RbBS₂ (R-3c, No. 167) | r2SCAN meta-GGA | net spin moment 0.00 μ_B/atom
ScIr₂O₆ (P4₂/mnm, No. 136) | r2SCAN meta-GGA (remark: the magnetic order is undecided) | net spin moment 0.00 μ_B/atom